DFT results

Q: What does PBEsol give for La₆GeSe₅ (space group C2/m, no. 12)?
A: The electronic DOS in a window of about ±0.4 eV centered on the Fermi energy is 0.509 states/eV per atom.

Q: What does LDA give for Ru₃Pd₂Ni₃Ge₈ (space group Pm, no. 6)?
A: The electronic DOS in a window of about ±0.4 eV centered on the Fermi energy is 0.338 states/eV per atom.